Simulation summary

harmonic transition-state theory on r2SCAN+rVV10//rev-vdW-DF2 predicts that the surface reaction Ir(C2H5)Cl2(ads) + H(ads) → IrCl2(ads) + C2H6(ads) on Ir(111) (remark: the same calculation in rev-vdW-DF2 missed its lab check on barriers; a bond is so stretched that an adsorbate may be little more than its pieces) has a log10 of the site-normalized backward rate constant in s⁻¹ at unit coverages, 300 °C of 5.9.

r2SCAN meta-GGA predicts that an O atom (bonded to 1 In and 3 Zn; 3.78 Å from the defect) at an O vacancy holding one H (charge -1; as H on metal; the missing O was bonded to 1 In and 3 Zn; nearest metals Zn at 1.5 Å, Zn at 1.8 Å, In at 2.0 Å, Zn at 2.5 Å and Zn at 3.1 Å) in amorphous In-Zn-O with In:Zn = 1:3 (remark: such values missed their lab check; a learned potential made the glass; it may ionize in a larger cell; metals trap two of the electrons, and in HSE06 such forms are almost never as stable as charge +1) has a ¹⁷O quadrupolar coupling constant C_Q of 1.99 MHz and a quadrupolar asymmetry parameter ηQ of 0.71.